First-principles data

Crystal & Symmetry & System & Functional & Result & measured \\
\hline
SrBi2O6 & P-31m & Bi-site Nb (NbBi), 25% Nb & r²SCANh & calculated largest gap near EF 2.647 eV; calculated gap between the highest occupied and lowest unoccupied levels 2.647 eV & undoped SrBi2O6 (P-31m): optical gap = 2.0 eV (diffuse reflectance) \\
scheelite SrWO4 & I4_1/a & W-site Sc (ScW), 1 in 10 & hybrid DFT (HSE06) & calculated largest gap near EF 2.596 eV; calculated gap between the highest occupied and lowest unoccupied levels 2.520 eV; net spin magnetisation per cell 3 μ_B; maximum site-projected spin moment 0.867 μ_B & - \\